formula; symmetry; case; theory; remark; result
orthorhombic BaSrZrRuO₆; Pmmm; -; PBE; doubtful; "density of states within about 0.2 eV of the Fermi level 0.232 states/eV per atom; spin polarisation near the Fermi level -71.42 %; largest spin moment on one atom 1.079 μB"
cubic RbTl₂Bi; Fm3̄m; biaxially strained by -0.8% in the (001) plane; PBE; -; "density of states within about 0.2 eV of the Fermi level 0.186 states/eV per atom; mean Fermi velocity 5.716 10⁵ m/s; energy relative to the unstrained cell 0.336 meV/atom; mean in-plane stress, positive in tension -0.159 GPa"
orthorhombic ordered Hf₀.₅Ti₀.₅Ge; Cmmm; -; optB86b-vdW; -; density of states within about 0.2 eV of the Fermi level 0.471 states/eV per atom
trigonal In₂GaSe₂S₂; P3m1; at 2 GPa; optB88-vdW; -; density of states within about 0.2 eV of the Fermi level 0.442 states/eV per atom
monoclinic Mn₂AlSb; P2₁; +2% axial strain along [001] at fixed cross-section; PBE; -; "density of states within about 0.2 eV of the Fermi level 0.546 states/eV per atom; spin polarisation near the Fermi level -36.82 %; largest spin moment on one atom 2.458 μB; energy relative to the unstrained cell 3.262 meV/atom; uniaxial stress, positive in tension 3.411 GPa"
tetragonal ordered ZnS₀.₅Se₀.₅; P4/nmm; -; r2SCAN+rVV10; -; density of states within about 0.2 eV of the Fermi level 0.162 states/eV per atom
trigonal ordered In₀.₅Ga₀.₅P₀.₅Sb₀.₅; P3m1; at the lattice parameters of InGaAsSb; MS2; -; density of states within about 0.2 eV of the Fermi level 0.125 states/eV per atom
rhombohedral MnCo₃PbSi₃; R3; -; optB88-vdW; -; "density of states within about 0.2 eV of the Fermi level 0.577 states/eV per atom; spin polarisation near the Fermi level -54.64 %; largest spin moment on one atom 1.473 μB"